First-principles data

scalar-relativistic r2SCAN gives the Fe–Br pair (neutral atoms, isolated) (lowest state found, E(AB) − E(A) − E(B)) (remark: not checked against measurements) an E_int at R = 1.2 Å of 40.82 eV, an E_int at R = 1.3 Å of 24.81 eV, an E_int at R = 1.4 Å of 14.50 eV, an E_int at R = 1.5 Å of 7.765 eV, an E_int at R = 1.6 Å of 3.366 eV and an E_int at R = 1.8 Å of -1.265 eV.

scalar-relativistic r2SCAN gives the Te–W pair (neutral atoms, isolated) (lowest state found, E(AB) − E(A) − E(B)) (remark: not checked against measurements) an E_int at R = 0.9 Å of 469.6 eV and an E_int at R = 1 Å of 299.8 eV.

scalar-relativistic CCSD(T) predicts that an isolated pair of neutral Cl and Pb atoms (lowest electronic state found, relative to the separate atoms) (remark: not checked against measurements; lacks spin-orbit coupling, which matters here) has an E_int at R = 1.6 Å of 12.50 eV, an E_int at R = 1.8 Å of 2.984 eV, an E_int at R = 2 Å of -1.323 eV and an E_int at R = 2.2 Å of -3.082 eV.

scalar-relativistic MP2 predicts that the B–Ni pair (neutral atoms, isolated) (lowest state found, E(AB) − E(A) − E(B)) (remark: not checked against measurements; far from CCSD(T), as second order isn't enough) has an E_int at R = 1 Å of 11.98 eV, an E_int at R = 1.1 Å of 4.548 eV, an E_int at R = 1.3 Å of -3.427 eV and an E_int at R = 1.4 Å of -5.426 eV.

scalar-relativistic CCSD(T) predicts that the B–K pair (neutral atoms, isolated) (lowest state found, E(AB) − E(A) − E(B)) (remark: not checked against measurements) has an E_int at R = 2.2 Å of -0.176 eV.

scalar-relativistic PBE0 predicts that the Ga–Os pair (neutral atoms, isolated) (lowest state found, E(AB) − E(A) − E(B)) (remark: not checked against measurements; lacks spin-orbit coupling, which matters here) has an E_int at R = 1.6 Å of 9.683 eV, an E_int at R = 1.8 Å of 1.839 eV, an E_int at R = 2 Å of -1.158 eV and an E_int at R = 2.2 Å of -2.337 eV.

scalar-relativistic CCSD(T) gives an isolated pair of neutral Ne and Y atoms (lowest electronic state found, relative to the separate atoms) (remark: not checked against measurements) an E_int at R = 0.7 Å of 273.7 eV, an E_int at R = 0.8 Å of 164.3 eV, an E_int at R = 1.1 Å of 46.09 eV, an E_int at R = 1.2 Å of 31.35 eV, an E_int at R = 1.3 Å of 21.18 eV and an E_int at R = 1.4 Å of 14.15 eV.

scalar-relativistic ωB97M-V predicts that the Ni–Sr pair (neutral atoms, isolated) (lowest state found, E(AB) − E(A) − E(B)) (remark: not checked against measurements) has an E_int at R = 1.2 Å of 39.65 eV, an E_int at R = 1.3 Å of 24.17 eV, an E_int at R = 1.4 Å of 14.50 eV, an E_int at R = 1.5 Å of 8.525 eV, an E_int at R = 1.6 Å of 4.886 eV and an E_int at R = 1.8 Å of 1.406 eV.

scalar-relativistic r2SCAN gives the Fe–Ni pair (neutral atoms, isolated) (lowest state found, E(AB) − E(A) − E(B)) (remark: not checked against measurements) an E_int at R = 0.25 Å of 7816.2 eV, an E_int at R = 0.3 Å of 5047.0 eV, an E_int at R = 0.35 Å of 3439.3 eV, an E_int at R = 0.4 Å of 2423.2 eV, an E_int at R = 0.45 Å of 1661.4 eV and an E_int at R = 0.5 Å of 1155.9 eV.

scalar-relativistic CCSD(T) predicts that the F–Ba pair (neutral atoms, isolated) (lowest state found, E(AB) − E(A) − E(B)) (remark: not checked against measurements) has an E_int at R = 1.2 Å of 25.07 eV, an E_int at R = 1.3 Å of 13.87 eV, an E_int at R = 1.4 Å of 6.821 eV, an E_int at R = 1.5 Å of 2.225 eV, an E_int at R = 1.6 Å of -0.848 eV and an E_int at R = 1.8 Å of -4.248 eV.

scalar-relativistic LDA predicts that the O–Sn pair (neutral atoms, isolated) (lowest state found, E(AB) − E(A) − E(B)) (remark: not checked against measurements) has an E_int at R = 0.5 Å of 812.0 eV, an E_int at R = 0.6 Å of 451.7 eV, an E_int at R = 0.7 Å of 263.1 eV, an E_int at R = 0.8 Å of 159.3 eV, an E_int at R = 0.9 Å of 99.00 eV and an E_int at R = 1 Å of 61.32 eV.

scalar-relativistic MP2 predicts that an isolated pair of neutral V and Cs atoms (lowest electronic state found, relative to the separate atoms) (remark: not checked against measurements) has an E_int at R = 1.8 Å of 7.234 eV and an E_int at R = 2 Å of 2.992 eV.

scalar-relativistic MP2 predicts that the He–Cu pair (neutral atoms, isolated) (lowest state found, E(AB) − E(A) − E(B)) (remark: not checked against measurements) has an E_int at R = 0.6 Å of 71.15 eV, an E_int at R = 0.7 Å of 42.03 eV, an E_int at R = 0.8 Å of 24.77 eV, an E_int at R = 0.9 Å of 14.48 eV, an E_int at R = 1 Å of 8.445 eV and an E_int at R = 1.1 Å of 4.979 eV.

scalar-relativistic Hartree-Fock predicts that the He–I pair (neutral atoms, isolated) (lowest state found, E(AB) − E(A) − E(B)) (remark: not checked against measurements) has an E_int at R = 2.4 Å of 0.335 eV, an E_int at R = 2.6 Å of 0.175 eV, an E_int at R = 2.8 Å of 0.090 eV and an E_int at R = 3 Å of 0.045 eV.

scalar-relativistic Hartree-Fock predicts that the W–Os pair (neutral atoms, isolated) (lowest state found, E(AB) − E(A) − E(B)) (remark: not checked against measurements; lacks spin-orbit coupling, which matters here) has an E_int at R = 1.1 Å of 168.9 eV, an E_int at R = 1.2 Å of 102.8 eV, an E_int at R = 1.3 Å of 62.99 eV, an E_int at R = 1.4 Å of 38.17 eV, an E_int at R = 1.5 Å of 23.19 eV and an E_int at R = 1.6 Å of 14.32 eV.

scalar-relativistic Hartree-Fock gives the F–Mg pair (neutral atoms, isolated) (lowest state found, E(AB) − E(A) − E(B)) (remark: not checked against measurements) an E_int at R = 0.4 Å of 542.1 eV, an E_int at R = 0.45 Å of 389.5 eV, an E_int at R = 0.5 Å of 286.8 eV, an E_int at R = 0.6 Å of 167.3 eV, an E_int at R = 0.7 Å of 107.7 eV and an E_int at R = 0.8 Å of 75.27 eV.

scalar-relativistic ωB97M-V gives the Be–Na pair (neutral atoms, isolated) (lowest state found, E(AB) − E(A) − E(B)) (remark: not checked against measurements) an E_int at R = 2 Å of 1.118 eV, an E_int at R = 2.2 Å of 0.479 eV, an E_int at R = 2.4 Å of 0.130 eV and an E_int at R = 2.6 Å of -0.042 eV.

scalar-relativistic r2SCAN predicts that an isolated pair of neutral Sr and Zr atoms (lowest electronic state found, relative to the separate atoms) (remark: not checked against measurements; r2SCAN's free Zr atom has a configuration that isn't the lowest in CCSD(T)) has an E_int at R = 1.1 Å of 136.0 eV, an E_int at R = 1.2 Å of 90.93 eV, an E_int at R = 1.3 Å of 60.63 eV, an E_int at R = 1.4 Å of 40.68 eV, an E_int at R = 1.5 Å of 27.31 eV and an E_int at R = 1.6 Å of 18.25 eV.

scalar-relativistic LDA gives the K–Sb pair (neutral atoms, isolated) (lowest state found, E(AB) − E(A) − E(B)) (remark: not checked against measurements) an E_int at R = 0.25 Å of 10008.5 eV, an E_int at R = 0.3 Å of 6611.4 eV, an E_int at R = 0.35 Å of 4458.6 eV, an E_int at R = 0.4 Å of 3130.6 eV, an E_int at R = 0.45 Å of 2274.1 eV and an E_int at R = 0.5 Å of 1702.9 eV.

scalar-relativistic Hartree-Fock predicts that the Cr–Os pair (neutral atoms, isolated) (lowest state found, E(AB) − E(A) − E(B)) (remark: not checked against measurements) has an E_int at R = 0.3 Å of 10089.0 eV, an E_int at R = 0.35 Å of 6719.0 eV, an E_int at R = 0.4 Å of 4568.3 eV, an E_int at R = 0.45 Å of 3188.9 eV, an E_int at R = 0.5 Å of 2289.5 eV and an E_int at R = 0.6 Å of 1249.4 eV.

scalar-relativistic LDA gives the Ga–Cs pair (neutral atoms, isolated) (lowest state found, E(AB) − E(A) − E(B)) (remark: not checked against measurements) an E_int at R = 1.3 Å of 56.77 eV, an E_int at R = 1.4 Å of 39.19 eV, an E_int at R = 1.5 Å of 27.13 eV, an E_int at R = 1.6 Å of 18.81 eV, an E_int at R = 1.8 Å of 8.986 eV and an E_int at R = 2 Å of 4.114 eV.

scalar-relativistic CCSD(T) gives the Sc–La pair (neutral atoms, isolated) (lowest state found, E(AB) − E(A) − E(B)) (remark: not checked against measurements) an E_int at R = 0.4 Å of 3610.4 eV, an E_int at R = 0.45 Å of 2633.0 eV, an E_int at R = 0.5 Å of 1930.5 eV, an E_int at R = 0.6 Å of 1060.8 eV, an E_int at R = 0.7 Å of 626.3 eV and an E_int at R = 0.8 Å of 397.1 eV.

scalar-relativistic CCSD(T) gives the In–Sb pair (neutral atoms, isolated) (lowest state found, E(AB) − E(A) − E(B)) (remark: not checked against measurements) an E_int at R = 1 Å of 290.6 eV, an E_int at R = 1.1 Å of 184.0 eV, an E_int at R = 1.2 Å of 117.1 eV, an E_int at R = 1.3 Å of 75.25 eV, an E_int at R = 1.4 Å of 48.77 eV and an E_int at R = 1.5 Å of 31.76 eV.

scalar-relativistic PBE0 gives an isolated pair of neutral He and Ge atoms (lowest electronic state found, relative to the separate atoms) (remark: not checked against measurements) an E_int at R = 1.3 Å of 3.385 eV, an E_int at R = 1.4 Å of 2.254 eV, an E_int at R = 1.5 Å of 1.517 eV, an E_int at R = 1.6 Å of 1.028 eV, an E_int at R = 1.8 Å of 0.470 eV and an E_int at R = 2 Å of 0.206 eV.

scalar-relativistic LDA gives an isolated pair of neutral Nb and Ir atoms (lowest electronic state found, relative to the separate atoms) (remark: not checked against measurements) an E_int at R = 0.35 Å of 10551.9 eV, an E_int at R = 0.4 Å of 7241.9 eV, an E_int at R = 0.45 Å of 5057.1 eV, an E_int at R = 0.5 Å of 3572.2 eV, an E_int at R = 0.6 Å of 1912.9 eV and an E_int at R = 0.7 Å of 1099.0 eV.

scalar-relativistic ωB97M-V gives the Si–Ba pair (neutral atoms, isolated) (lowest state found, E(AB) − E(A) − E(B)) (remark: not checked against measurements) an E_int at R = 0.6 Å of 838.5 eV, an E_int at R = 0.7 Å of 508.5 eV, an E_int at R = 0.8 Å of 321.8 eV, an E_int at R = 0.9 Å of 215.8 eV, an E_int at R = 1 Å of 151.3 eV and an E_int at R = 1.1 Å of 107.2 eV.

scalar-relativistic LDA gives the Fe–La pair (neutral atoms, isolated) (lowest state found, E(AB) − E(A) − E(B)) (remark: not checked against measurements) an E_int at R = 0.7 Å of 652.1 eV, an E_int at R = 0.8 Å of 381.7 eV, an E_int at R = 0.9 Å of 220.7 eV, an E_int at R = 1 Å of 127.0 eV, an E_int at R = 1.1 Å of 72.66 eV and an E_int at R = 1.2 Å of 40.57 eV.

scalar-relativistic Hartree-Fock gives the N–Si pair (neutral atoms, isolated) (lowest state found, E(AB) − E(A) − E(B)) (remark: not checked against measurements) an E_int at R = 0.4 Å of 510.5 eV, an E_int at R = 0.45 Å of 369.6 eV, an E_int at R = 0.5 Å of 274.0 eV, an E_int at R = 0.6 Å of 161.4 eV, an E_int at R = 0.7 Å of 102.5 eV and an E_int at R = 0.8 Å of 67.65 eV.

scalar-relativistic Hartree-Fock predicts that the H–Pt pair (neutral atoms, isolated) (lowest state found, E(AB) − E(A) − E(B)) (remark: not checked against measurements) has an E_int at R = 0.07 Å of 8432.2 eV, an E_int at R = 0.1 Å of 4796.6 eV, an E_int at R = 0.125 Å of 3276.6 eV, an E_int at R = 0.15 Å of 2338.5 eV, an E_int at R = 0.2 Å of 1295.8 eV and an E_int at R = 0.25 Å of 789.7 eV.

scalar-relativistic MP2 gives an isolated pair of neutral Cl and Ar atoms (lowest electronic state found, relative to the separate atoms) (remark: not checked against measurements) an E_int at R = 0.5 Å of 742.1 eV, an E_int at R = 0.6 Å of 455.3 eV, an E_int at R = 0.7 Å of 301.3 eV, an E_int at R = 0.8 Å of 203.5 eV, an E_int at R = 0.9 Å of 133.5 eV and an E_int at R = 1 Å of 86.22 eV.

scalar-relativistic ωB97M-V predicts that the Sr–Sb pair (neutral atoms, isolated) (lowest state found, E(AB) − E(A) − E(B)) (remark: not checked against measurements) has an E_int at R = 0.3 Å of 11333.8 eV, an E_int at R = 0.35 Å of 7777.6 eV, an E_int at R = 0.4 Å of 5383.3 eV, an E_int at R = 0.45 Å of 3821.5 eV, an E_int at R = 0.5 Å of 2810.5 eV and an E_int at R = 0.6 Å of 1631.4 eV.

scalar-relativistic ωB97M-V gives the Zn–Zr pair (neutral atoms, isolated) (lowest state found, E(AB) − E(A) − E(B)) (remark: not checked against measurements) an E_int at R = 2.2 Å of 1.020 eV, an E_int at R = 2.4 Å of 0.306 eV and an E_int at R = 2.6 Å of 0.031 eV.